r2SCAN+rVV10 gives wurtzite AlAs (space group P63mc) an electron effective mass of 0.31 m₀. When AlAs (zincblende, F-43m) is measured, the electron mass is 0.35 m_e (300 K).